Simulation summary

antipolar Pbca-Hf$_{0.5}$Zr$_{0.5}$O$_2$ with 6.25% of the host cations replaced by lutetium and 1.56% of the oxygen sites left vacant to compensate (coherent with the (111) plane of the polar phase at 0% biaxial strain, in its own most stable orientation, one SQS supercell (Hf$_{15}$Zr$_{15}$Lu$_2$O$_{63}$)) was studied in r²SCAN+rVV10, where its mean Bader charge of Lu equals 2.21 e, its mean Bader charge of Hf equals 2.73 e, its mean Bader charge of Zr equals 2.69 e and its mean Bader charge of O equals -1.36 e.

Within r²SCAN+rVV10, Lu-doped, O-deficient tetragonal HfO$_2$ (P42/nmc) with Lu on 6.25% of cation sites and compensating vacancies on 1.56% of O sites (coherent with the (001) plane of the polar phase at +2% biaxial strain, in its own most stable orientation, one SQS supercell (Hf$_{30}$Lu$_2$O$_{63}$)) (remark: the tetragonal cell is distorted, and is tetragonal only on average) is found to have a mean Bader charge of Lu of 2.24 e, a mean Bader charge of Hf of 2.73 e and a mean Bader charge of O of -1.37 e.